formula, case, theory, remark, C_Q(⁶⁷Zn) [MHz], asymmetry η_Q of the quadrupole coupling tensor
"a-InGaZnO4 (low density, 4.75 g/cc)", "Zn atom (bonded to 4 O; 3.36 Å from the defect) at interstitial H (charge +1; as a hydroxyl; nearest metals In at 2.6 Å, In at 2.6 Å, Ga at 2.8 Å, Zn at 3.4 Å and In at 3.5 Å)", DFT (r2SCAN), such values missed their lab check; a learned potential made the glass, 10.6, 0.27